Computed values

crystal, symmetry, method, result
Ca2As, I4/mmm, r2SCAN+rVV10, EFG tensor eigenvalue Vzz for As -3.59 ×10²¹ V/m²; asymmetry parameter of the electric field gradient at As 0.00; magnitude of e²qQ/h at the As site 27.0 MHz; highest NQR transition frequency for As 13.5 MHz
MgZn₄Ga₂, "P1̄, No. 2", r²SCAN, EFG tensor eigenvalue Vzz for Mg -1.49 ×10²¹ V/m²; asymmetry parameter of the electric field gradient at Mg 0.33; magnitude of e²qQ/h at the Mg site 7.19 MHz; highest NQR transition frequency for Mg 2.11 MHz; EFG tensor eigenvalue Vzz for Ga -7.13 ×10²¹ V/m²; asymmetry parameter of the electric field gradient at Ga 0.32
CuPdSe₂, "Pmna, No. 53", r²SCAN, EFG tensor eigenvalue Vzz for Cu 2.09 ×10²¹ V/m²; asymmetry parameter of the electric field gradient at Cu 0.29; magnitude of e²qQ/h at the Cu site 11.1 MHz; highest NQR transition frequency for Cu 5.64 MHz; EFG tensor eigenvalue Vzz for Se 11.5 ×10²¹ V/m²; asymmetry parameter of the electric field gradient at Se 0.19
Fr₂LiVS₄, "Fddd, No. 70", r2SCAN+rVV10, EFG tensor eigenvalue Vzz for V 0.34 ×10²¹ V/m²; asymmetry parameter of the electric field gradient at V 0.47; magnitude of e²qQ/h at the V site 0.421 MHz; highest NQR transition frequency for V 0.088 MHz; EFG tensor eigenvalue Vzz for S 1.40 ×10²¹ V/m²; asymmetry parameter of the electric field gradient at S 0.09
Ti₂ON, "P4/mmm, No. 123", r²SCAN, EFG tensor eigenvalue Vzz for O -0.08 ×10²¹ V/m²; asymmetry parameter of the electric field gradient at O 0.36; magnitude of e²qQ/h at the O site 0.049 MHz; highest NQR transition frequency for O 0.014 MHz; EFG tensor eigenvalue Vzz for N 0.06 ×10²¹ V/m²; asymmetry parameter of the electric field gradient at N 0.12
BaIrPd₂In₄, "R3̄m, No. 166", r²SCAN, EFG tensor eigenvalue Vzz for Ba 1.45 ×10²¹ V/m²; asymmetry parameter of the electric field gradient at Ba 0.00; magnitude of e²qQ/h at the Ba site 8.28 MHz; highest NQR transition frequency for Ba 4.14 MHz; EFG tensor eigenvalue Vzz for Pd -1.32 ×10²¹ V/m²; asymmetry parameter of the electric field gradient at Pd 0.00
ordered Sr₀.₅Ca₂.₅Mn₂GaO₈, "Pm, No. 6", r2SCAN+U, EFG tensor eigenvalue Vzz for Sr 4.10 ×10²¹ V/m²; asymmetry parameter of the electric field gradient at Sr 0.65; magnitude of e²qQ/h at the Sr site 30.2 MHz; highest NQR transition frequency for Sr 4.86 MHz
Cs6CdO4, P63mc, r2SCAN+rVV10, EFG tensor eigenvalue Vzz for Cd -3.13 ×10²¹ V/m²; asymmetry parameter of the electric field gradient at Cd 0.00